Simulation summary

Crystal	Symmetry	Case	Theory	Remark	Theoretical smallest direct gap [eV]	experiment
O8 Sn3 Zn2	P63mc	-3% biaxial strain in the (0001) plane, other dimensions held	HSE06@PBE	-	3.686	-
diaspore (HAlO2)	-	-	PBEsol+D3(BJ)	-	6.072	-
H2 K1 O3 P1 S1	Cm	-	rSCAN	-	5.345	-
Al1 Ga1 In1 N3	Cm	-	DFT (r2SCAN)	-	1.553	-
Mg5S3Se2	R3m	-	DFT (LDA)	-	2.657	-
Au1 H2 K1 O2	Pm	on the lattice of KAgH2O2	PBE+D3(BJ)	doubtful: the gap is so narrow that the bands may be crossed or inverted	0.857	-
SnGe2Si3N8	C2	-1% biaxial strain in the (001) plane	DFT (PBEsol)	-	2.461	-
Mo2 S1 Se3	-	2D form, -1% uniaxial strain in its plane, at right angles to a shortest lattice vector	HSEsol	-	2.171	-
rocksalt SnTe	Fm-3m	-	PBE0	doubtful: the run may have ended in a false, metastable or unconverged electronic or spin state	0.511	band gap = 0.3 eV (rock-salt, 0 K, direct)
La3 O6 Y1	Pm	-	DFT (LDA)	-	3.886	-
Ca1 I2	Pnnm	-0.8% uniaxial strain along [010]	DFT (PBEsol)	-	3.354	-
Cd1 Hg1 Te2	P3m1	-2% uniaxial strain along [11-20]	PBEsol+D3	-	0.273	-